compound & symmetry & functional & result \\
\hline
Au3Sb2 & Ibam & r²SCAN & nearest neighbours (Au–Sb) 2.72 Å; nearest neighbours (Au–Au) 2.89 Å \\
SrCaCuGe$_3$ & Fmmm, no. 69 & r²SCAN & permittivity at 633 nm (ε1) 13; permittivity at 633 nm (ε2) 18 \\